DFT results

r2SCAN+U predicts that monoclinic bismuth iron chromium oxide (Bi2FeCrO6) [P21, monoclinic] has a shear modulus G of 72 GPa and a Young's modulus (Y) of 179 GPa.

r2SCAN+rVV10 predicts that RbSr10SnSb9 [Cc] has a net spin moment of 0.00 μB per atom.

r2SCAN with the gap of HSE06, with independent particles predicts that K2BaYSe3I [P21/m] has an Im(ñ) of the film at 193 nm of 1.19 and an index of refraction of the film at 193 nm of 2.21.

r²SCAN gives orthorhombic Ba6Zn2Ga [Fmmm, orthorhombic] a ρel-ph (T = 300 K, lowest-resistivity direction) of 43.83 μΩ-cm.

r²SCAN gives orthorhombic GaAl6 [Pbcm, orthorhombic] a cell volume per atom of 17.2 Å³ per atom.

Boltzmann equation in PET-MAD, on a structure that the potential relaxed and DFT didn't predicts that CuSi2BAs4 [I-4] (temperature: 300) has an isotropic average of the lattice thermal conductivity κl at 300 K from MLP-based BTE calculations of 26.10 W/m·K, a highest principal lattice thermal conductivity at 300 K from the Peierls–Boltzmann equation with a machine-learned force field of 27.86 W/m·K, a κL along the lowest-κ direction at 300 K (MLIP, BTE) of 22.58 W/m·K, a lattice thermal conductivity anisotropy ratio κ_max/κ_min at 300 K (BTE, machine-learned potential) of 1.23, an orientation-averaged phonon thermal conductivity at 300 K excluding phonon-isotope scattering (BTE with MLIP force constants) of 26.43 W/m·K and a mode-averaged relative phonon linewidth ⟨Γ/ω⟩ (MLFF + BTE, 300 K) of 0.60 %.

r2SCAN, from the optical spectrum predicts that cubic Li2PtIn [F-43m, cubic] has a Drude plasma frequency of 7.21 eV.

r2SCAN+rVV10 gives Pb3SnGe4Te8 [R3m] a static relative permittivity of 205.8.